Calculated properties

Compound; Space group; System; Functional; Remark; Result
Sc2VC2(0 1 0) slab; C2/c; film 4.8 angstroms in thickness; PET-MAD-S 1.6 (machine-learned potential); -; specific surface energy 2.20 J/m²
TaRh3(0001) slab; P6_3/mmc; film 8.8 angstroms in thickness; TM; -; density of electronic states g(E) within roughly 0.2 eV on either side of the Fermi level 1.217 states/eV per atom
La4Pt; I4/m; neutral vacancy on the platinum sublattice (V_Pt), 25-atom cell, Pt-rich growth conditions; MACE-MPA-0 (machine-learned potential); -; energy of formation 2.60 eV
Co3CuAl4(1 1 0) slab; P2/m; film 4.6 angstroms in thickness; HSE; -; "density of electronic states g(E) within roughly 0.2 eV on either side of the Fermi level 0.258 states/eV per atom; electron spin polarization in an energy window around EF 25.74 %; largest local magnetic moment (spin contribution) 1.631 μB"
neptunium dodecaboride(0 0 1) slab; Fm-3m; film 11.1 angstroms in thickness; GGA-PBEsol; doubtful; largest local magnetic moment (spin contribution) 2.849 μB
chalcopyrite CuInS2; I-42d; Cr substituting for In, 1 in 8; N12; doubtful: it includes the strain energy of another functional's geometry; ΔE_sub 1.00 eV
YSi3; I4/mmm; substitutional molybdenum impurity at the yttrium site (Mo_Y) (site 2 of 2), 25% Mo doping; r²SCAN; -; "unit-cell parameter a 7.088 Å; unit-cell parameter c 10.95 Å; relative change in mean atomic volume -2.655 %"
Ca2LaRh; Cmcm; -; PET-OMAD-S (machine-learned potential); without LO-TO splitting; top zone-centre optical mode 188 cm⁻¹
TaNb2WCo8; P3m1; Zr substituting for Nb (next to 12 Co, 1 Nb and 3 W), 1 in 6; MACE-MPA-0 (machine-learned potential); -; ΔE_sub -0.19 eV
Mg2Pd2Ga3; -; slab model of the (001) surface, ca. 12 Å thick, in the ordered crystal's own setting, outermost Ga sites occupied by Al; HSE; -; calculated band gap 0.00 eV
BaLa2Zn3; P4/mmm; -; HSE; -; calculated band gap 0.00 eV
MnNiP; P4/nmm; -; DFT-LDA; -; calculated band gap 0.00 eV
Hf6TiN7; R-3; neutral vacancy on the hafnium sublattice (V_Hf), 28-atom simulation cell; HSE; -; density of electronic states g(E) within roughly 0.4 eV on either side of the Fermi level 0.188 states/eV per atom
Pb2Sn2SeTe3; R3m; Sb substituting for Te (next to 6 Sn), 8.33% Sb; r²SCAN; -; "unit-cell parameter a 4.471 Å; unit-cell parameter c 44.21 Å; avg. dopant–NN distance (6 neighbors) 3.086 Å; relative change in mean atomic volume -1.526 %"
B1 yttrium mononitride; -; substitutional palladium impurity at the yttrium site (Pd_Y), 1 in every 16 substituted; r2SCAN+rVV10; -; "total spin magnetic moment of the cell 1 μB; largest local magnetic moment (spin contribution) 0.567 μB"
Ta2CrS5Se; Cm; -; r2SCAN+D3(BJ); -; average interlayer spacing 6.172 Å
MgAs2; -; slab model of the (001) surface, approximately 8 Å thick; optB88-vdW; -; EA 3.57 eV
CuCoGaO4; Imma; substitutional manganese impurity at the cobalt site (Mn_Co), 1 in every 4 substituted; DFT-LDA; not the ground state; "density of electronic states g(E) within roughly 0.4 eV on either side of the Fermi level 0.627 states/eV per atom; electron spin polarization in an energy window around EF -4.39 %; total spin magnetic moment of the cell 11.75 μB; largest local magnetic moment (spin contribution) 3.775 μB"
LaAuSi; P-6m2; -; GGA-PBEsol; -; formation energy per atom -0.87 eV/atom
Ti2ZnSb3; P-4m2; -; DFT-LDA; -; density of electronic states g(E) within roughly 0.4 eV on either side of the Fermi level 0.664 states/eV per atom
Ga4SiO8(0 0 1) slab; C2/m; film 22.6 angstroms in thickness; HISS; doubtful: it includes the strain energy of another functional's geometry; specific surface energy 1.61 J/m²
SrAg2SeTe(11-20) slab; P3m1; film 9.0 angstroms in thickness; GGA-PBEsol; -; specific surface energy 0.42 J/m²
Ba3Au2Ge4; C2/m; neutral He interstitial, 27-atom cell; r²SCAN; -; density of electronic states g(E) within roughly 0.4 eV on either side of the Fermi level 0.442 states/eV per atom
Ba2PdSe; R-3m; neutral vacancy on the palladium sublattice (V_Pd), 28-atom simulation cell; r²SCAN; doubtful: the moment doesn't fit the electron count, so bands are partly filled on this k-mesh; "total spin magnetic moment of the cell 0.998 μB; largest local magnetic moment (spin contribution) 0.012 μB"